First-principles data

Formula; Symmetry; Method; Magnetization M [μB per atom]
hexagonal Ta4MoS8; P6_3/mmc, hexagonal; DFT (r2SCAN); 0.0
monoclinic Co2PdTe3; P2_1/m, monoclinic; r²SCAN+rVV10; 0.0
tetragonal MnNi2Pt; I-4m2, tetragonal; DFT (r2SCAN); 0.0
NiPt4Al; Cmmm; DFT (r2SCAN); 0.2
monoclinic Y2ZnRhO6; P2_1/c, monoclinic; DFT (r2SCAN); 0.0
orthorhombic ThFe4P2; Pnnm, orthorhombic; DFT (r2SCAN); 0.0
CaCo4Sn12; Im-3; DFT (r2SCAN); 0.0
Rb4FeTeCl12; P4/mmm; r²SCAN+U+rVV10; 0.2